Task: estimate the r2SCAN result for Mo substituting for Ni at the Σ11 (113)[1-10] symmetric tilt grain boundary in fluorite NiSi2 (substituting on the most compressed Ni site, one solute atom per 0.72 nm²) (remark: not checked against measurements).
Answer: segregation energy E_seg (zero: solute substituting in bulk NiSi2, negative: bound) 0.47 eV

Q: What does r2SCAN give for As substituting for Si at the coincidence interface of Si-terminated NiSi2(111) with N-terminated TiN(111) (substituting on the most open Si site, one solute atom per 0.88 nm², matched at 7:12 surface cells, rotated by 10.9°, TiN strained by -2.8% and -2.8%) (remark: not checked against measurements; an idealized interface, with no sites tried inside the TiN)?
A: The segregation energy E_seg (zero: solute substituting in bulk NiSi2, negative: bound) is -0.45 eV.

Q: What does PBEsol give for P substituting for Si at the coincidence interface of Si-terminated NiSi2(111) with Si-terminated 3C-SiC(111) (one solute atom per 1.13 nm², matched at 9:13 surface cells, rotated by 13.9°, SiC strained by 2.9% and 2.9%) (remark: not checked against measurements; an idealized interface, with no sites tried inside the SiC)?
A: The E_seg at the most stable segregation site, relative to a substitutional site in bulk NiSi2 (negative if bound) is -0.65 eV.